We ran RPBE ΔSCF on r²SCAN+rVV10 geometries on a surface Ru atom (bonded to 6 Al and 4 Ru, and to C of the adsorbate; 0.1 Å above the adsorbate-free surface's top heavy atom; Ru-Al 2.53 to 2.67 Å, Ru-Ru 2.93 to 3.08 Å, Ru-adsorbate C 1.87 Å) beside reacted W(CO)6 (split into C4O4W (on Al and Ru) and 2 × CO (on Ru)) on bare, unpassivated (110) RuAl (surface coverage 1.00 nm⁻²) (remark: its lab check passed, but had no case like this; other products may be lower) and found that its core-level Ru 3d5/2 binding-energy shift (relative to the substrate's own line) is 0.55 eV.